At the RPBE ΔSCF on r²SCAN+rVV10 geometries level, a C atom (bonded to 2 H, N and C) of intact adsorbed HNEtMe on bare Mo(110) (coverage 0.89 per nm²) (remark: its lab check passed, but had no case like this) shows a binding energy of the C 1s photoemission line (zero at the Fermi level, calibrated using one measured line) of 286.01 eV.
According to PBEsol ΔSCF on r²SCAN+rVV10 geometries, a C atom (bonded to 3 H and C; one of 2 alike) of intact adsorbed iPrOH on bare h-La2O3(0001) (coverage 0.83 per nm²) (remark: its lab check passed, but had no case like this; a little less sure, as it converged slowly) has a C 1s core ionization energy (relative to the vacuum level of the surface with no adsorbate, calibrated using one experimental peak) of 289.54 eV.
At the r²SCAN ΔSCF on r²SCAN+rVV10 geometries level, a C atom (bonded to 3 H and N; one of 6 alike) of intact adsorbed HfCp(NMe2)3 on pristine Pt(111) (coverage 0.94 per nm²) (remark: its lab check passed, but had no case like this) shows a binding energy of the C 1s photoemission line (zero at the Fermi level, calibrated using one measured line) of 285.19 eV.
According to PBEsol ΔSCF on r²SCAN+rVV10 geometries, a C atom (bonded to 3 H and Si; one of 3 alike) of intact adsorbed SiMe3F on Ir(111) with one fcc-bound O atom per four top-layer Ir atoms (2×2 periodicity) (coverage 0.98 per nm²) (remark: its lab check passed, but had no case like this; the hole is probably overscreened in this small cell) has a binding energy of the C 1s photoemission line (zero at the Fermi level, calibrated using one measured line) of 283.93 eV.